First-principles data

* zirconium indium sulfide Zr3In2S6 in C2/m, #12, -2.25% biaxial strain in the (010) plane: DFT-PBEsol near-Fermi-level density of states (DOS, window half-width ≈ 0.4 eV) 0.345 states/eV per atom, total energy per atom referenced to zero strain 7.567 meV atom⁻¹, average in-plane stress (tensile positive) -2.412 GPa
* tantalum vanadium cobalt germanide TaV3Co4Ge4 in Pm, #6: N12 near-Fermi-level density of states (DOS, window half-width ≈ 0.4 eV) 0.840 states/eV per atom
* SnGe11 in C222, -0.5% biaxial strain in the (010) plane: rVV10 near-Fermi-level density of states (DOS, window half-width ≈ 0.4 eV) 0.052 states/eV per atom
* TiV2CN2 in I4/mmm, #139: hybrid DFT (HSE06) near-Fermi-level density of states (DOS, window half-width ≈ 0.4 eV) 0.440 states/eV per atom
* palladium telluride Pd3Te8 in R-3, #148, at 2 GPa: MS0 near-Fermi-level density of states (DOS, window half-width ≈ 0.4 eV) 0.466 states/eV per atom
* Ta2WN3 in P3, -4.5% biaxial strain in the (0001) plane: vdW-DF-cx near-Fermi-level density of states (DOS, window half-width ≈ 0.4 eV) 0.387 states/eV per atom
* niobium titanium platinum sulfide NbTiPt2S8 in C2/m, #12: OFR2 near-Fermi-level density of states (DOS, window half-width ≈ 0.4 eV) 0.296 states/eV per atom
* Hf-Ti-Ir-Zn compound HfTiIr4Zn2 in P4/mmm, #123, P4/mmm order with 100% unlike pairs: DFT-PBEsol near-Fermi-level density of states (DOS, window half-width ≈ 0.4 eV) 0.230 states/eV per atom
* ZrMo2SnSe8 in P2/m, at 2 GPa: DFT (LDA) near-Fermi-level density of states (DOS, window half-width ≈ 0.4 eV) 0.460 states/eV per atom
* Nb2MoReS8 in P3m1: DFT (LDA) near-Fermi-level density of states (DOS, window half-width ≈ 0.4 eV) 0.518 states/eV per atom, maximum spin magnetic moment on a single atom 0.000 Bohr magnetons
* Nb-Co-Rh compound Nb3Co2Rh in Cm, #8, at 12 GPa: PBEsol+SOC near-Fermi-level density of states (DOS, window half-width ≈ 0.4 eV) 1.030 states/eV per atom
* W-Cu compound W6Cu7 in R-3m, #166: HSEsol near-Fermi-level density of states (DOS, window half-width ≈ 0.4 eV) 0.483 states/eV per atom
* Ta2WVS8 in Imm2: TM near-Fermi-level density of states (DOS, window half-width ≈ 0.4 eV) 0.538 states/eV per atom
* Cu2ZnGeSTe3 in Amm2, #38: hybrid DFT (HSE06) near-Fermi-level density of states (DOS, window half-width ≈ 0.4 eV) 0.202 states/eV per atom
* Ti6C3N2 in C2/m, -3% biaxial strain in the (010) plane: vdW-DF near-Fermi-level density of states (DOS, window half-width ≈ 0.4 eV) 0.351 states/eV per atom
* Au9CuAg2 in Cmmm, at 4 GPa: hybrid DFT (HSE06) near-Fermi-level density of states (DOS, window half-width ≈ 0.4 eV) 0.223 states/eV per atom
* Al-Ga-Sn-Bi compound AlGaSnBi2 in I-4m2, #119: DFT (r2SCAN) near-Fermi-level density of states (DOS, window half-width ≈ 0.4 eV) 0.468 states/eV per atom
* tantalum vanadium tin selenide Ta2VSnSe8 in P3m1, #156, -1% uniaxial strain along [11-20]: optB88-vdW near-Fermi-level density of states (DOS, window half-width ≈ 0.4 eV) 0.494 states/eV per atom, spin polarization P close to the Fermi level 33.24 %, maximum spin magnetic moment on a single atom 1.384 Bohr magnetons
* Ti3IrCo2 in P-3m1, +1% uniaxial strain along [1-100]: DFT-PBEsol near-Fermi-level density of states (DOS, window half-width ≈ 0.4 eV) 1.008 states/eV per atom, spin polarization P close to the Fermi level 10.01 %, maximum spin magnetic moment on a single atom 1.154 Bohr magnetons, total energy per atom referenced to zero strain 0.722 meV atom⁻¹, uniaxial stress σ (positive in tension) 1.888 GPa
* Ca-Zn-Ga compound Ca3Zn2Ga in P-3m1, #164, +1% biaxial strain in the (10-10) plane, other dimensions held: DFT (r2SCAN) near-Fermi-level density of states (DOS, window half-width ≈ 0.4 eV) 0.539 states/eV per atom, total energy per atom referenced to zero strain 1.108 meV atom⁻¹, average in-plane stress (tensile positive) 0.914 GPa
* Al6PSb5 in Pmmm, #47, at 1.5 GPa: hybrid DFT (HSE06) near-Fermi-level density of states (DOS, window half-width ≈ 0.4 eV) 0.395 states/eV per atom
* Ti6C3S2 in C2/m, #12, -1% biaxial strain in the (100) plane: DFT (LDA) near-Fermi-level density of states (DOS, window half-width ≈ 0.4 eV) 0.518 states/eV per atom
* Ti7CoCu8 in Pmm2: WC near-Fermi-level density of states (DOS, window half-width ≈ 0.4 eV) 0.688 states/eV per atom
* Mn-Co-Ir compound Mn13CoIr2 in P4/mmm, #123: DFT (r2SCAN) (remark: doubtful: it relaxed to a cell whose proportions differ from the given one's by over 8%) near-Fermi-level density of states (DOS, window half-width ≈ 0.4 eV) 0.711 states/eV per atom, spin polarization P close to the Fermi level -37.99 %, elastic stiffness constant C11 226.9 GPa, elastic stiffness constant C12 -20.67 GPa, elastic stiffness constant C13 67.40 GPa, elastic stiffness constant C33 142.6 GPa